When monoclinic GaI2 (C2/m, no. 12) is calculated with rVV10, the unit-cell edge length a is 10.59 Å, the b lattice parameter is 8.512 Å and the cell length c is 5.479 Å.

When monoclinic LiH3S2 (C2/m, no. 12) is calculated with r2SCAN+D3(BJ), the formation enthalpy is -0.5 eV per atom.

We ran HSE on tetragonal MgCuAgTiS4 (I-4, no. 82) and found that its cell volume per atom is 21 Å³/atom.

When the point defect Te_Cl (4-fold site) in tetragonal KMgCl3 (P4/mbm, no. 127) (1 in every 24 substituted) is calculated with OFR2, the M_tot per cell is 1 Bohr magnetons and the highest spin magnetic moment among all atomic sites is 0.425 Bohr magnetons.

We ran r2SCAN+D3(BJ) on the point defect H_O (site 1 of 4) in monoclinic SrAl4O7 (C2/c, no. 15) (1 in every 28 substituted) and found that its ΔE_sub is 7.8 eV.

When orthorhombic YNiAl3 (001) (Pnma, no. 62) (slab thickness = 5.3 Å) is calculated with HSE, the computed VBM–CBM gap is 0.0 eV.

When the point defect C_N (site 4 of 5) in monoclinic Ga5AlN5P (Cm, no. 8) (20% C-doped) is calculated with r²SCAN, the computed electronic gap between occupied and empty levels is 0.000 eV.

We ran LDA on the point defect Zn_Ni in O1-NiO2 (11.1% Zn-doped) and found that its M_tot per cell is 2 Bohr magnetons and its highest spin magnetic moment among all atomic sites is 0.241 Bohr magnetons.

We ran r2SCAN+SOC on tetragonal Au4Al (101) (I4/m, no. 87) (slab thickness = 11.6 Å) and found that its DOS within ~0.2 eV of E_F is 0.297 states/eV per atom.

We ran PBEsol+DMFT on tetragonal Ti3Au4Al (I4/mmm, no. 139) and found that its maximum PM-phase persistent d-shell moment is 0.568 Bohr magnetons, its max. instantaneous d moment is 1.729 Bohr magnetons and its quasi-particle mass in units of the bare band mass is 1.461.

When cubic PtPdCu2 (110) (Fm-3m, no. 225) (slab thickness = 8.4 Å) is calculated with LDA (remark: doubtful: it includes the strain energy of another functional's geometry), the specific surface energy is 2.0 J m-2.

When orthorhombic La2Pt3IrSn4 (C222, no. 21) is calculated with vdW-DF-cx, the DOS within ~0.4 eV of E_F is 0.605 states/eV per atom.

When the (100) surface of UCuPO (P4/nmm) (5.6 Å film) is calculated with r²SCAN, the work function Φ is 3.8 eV.

We ran r²SCAN on trigonal CsCaSbBr6 (11-20) (P312, no. 149) (slab thickness = 14.7 Å) and found that its E_vac − E_CBM is 3.5 eV.

When the (10-10) surface of PdNiCu2 (R-3m) (6.0 Å film) is calculated with HSE, the computed VBM–CBM gap is 0.0 eV.

When Ge substituting for Si in Pd2Si (P4/nmm) (1 in 8) is calculated with vdW-DF2, the DOS within ~0.4 eV of E_F is 0.194 states/eV per atom.